Computed values

formula, case, method, remark, shortest bond length O-Zn [Å], longest bond length O-Zn [Å], bond length O-C (to the adsorbate) [Å]
bare (10-10) facet of hexagonal wurtzite ZnO, "surface O atom (bonded to 3 Zn, and to C of the adsorbate; 0.3 Å below the adsorbate-free surface's top heavy atom) beside intact adsorbed HCOOH, surface coverage 0.75 nm⁻²", r²SCAN+rVV10, "at best metastable, as a reacted form is lower", 1.97, 2.04, 1.47